Within DFT (LDA), a (111)-oriented vacancy-ordered double perovskite Cs<sub>2</sub>SnCl<sub>6</sub> surface (18.6 Å thick film) is found to have a surface energy γ of 0.15 J/m^2.

ordered Ta<sub>0.6</sub>Nb<sub>0.4</sub>C (No. 71) was studied in PET-MAD-S 1.6 (machine-learned potential), where its formation energy from the elements equals -0.72 eV/atom.

An isolated sheet of MoPtS<sub>3</sub>Se (No. 6) (3 layers thick) was studied in DFT (LDA), where its mean density of states in a window of roughly ±0.2 eV centred on E<sub>F</sub> equals 0.263 states/eV per atom and its maximum spin magnetic moment on a single atom equals 0.000 μ_B.

Within BLYP, a neutral vacant Pt site (next to 6 S) in a sheet of ordered PtSe<sub>0.25</sub>S<sub>1.75</sub> (36-atom supercell) (remark: doubtful) is found to have an electron affinity (EA) of 5.64 eV.

A neutral Ga interstitial in ordered GaAs<sub>0.5</sub>Sb<sub>0.5</sub> (No. 156) (vs. pure elements, 36 atoms/cell) was studied in optB88-vdW (remark: doubtful: it includes the strain energy of another functional's geometry), where its defect formation enthalpy ΔH<sub>f</sub> equals 1.79 eV.

Within DFT (PBE), a (100) thin film of ZrO<sub>2</sub> (~7 Å thick, outermost O replaced by S) is found to have a mean nearest-neighbour distance of 2.144 angstrom, a thickness t measured between outermost atomic centres of 7.914 angstrom and a distance from a substituent to the closest unsubstituted atom of the slab of 2.439 angstrom.

Ti2MoCN2 (P-6m2) was studied in DFT (PBEsol), where its unit cell dimension a equals 2.882 angstrom and its c equals 8.266 angstrom.

Within optB88-vdW, Bi substituting for Ti in a sheet of TiSe<sub>2</sub> (Bi doping level: 14.3%) is found to have a mean density of states in a window of roughly ±0.4 eV centred on E<sub>F</sub> of 0.201 states/eV per atom.

SnBiSbTe4 (R3m) was studied in DFT (PBEsol) (remark: doubtful: the gap is so narrow that the bands may be inverted), where its directional harmonic mean hole mass ⟨1/m<sub>h</sub>*⟩⁻¹ equals 0.068 m₀.

Within PBE+D3(BJ), Bi4SeS5 (Pm) is found to have a volume of 26.0 Å³ per atom.

Within DFT (PBEsol), a neutral Al vacancy in Pt3Al (I4/mcm) (32-atom cell, Pt-rich) is found to have a defect formation enthalpy ΔH<sub>f</sub> of 1.22 eV.

Within DFT (r2SCAN), an isolated sheet of HfSn<sub>3</sub>S<sub>6</sub>Se<sub>2</sub> is found to have a mixing energy relative to isostructural Sn<sub>2</sub>S<sub>3</sub>Se and Hf<sub>2</sub>S<sub>3</sub>Se sheets of 42.83 meV per atom.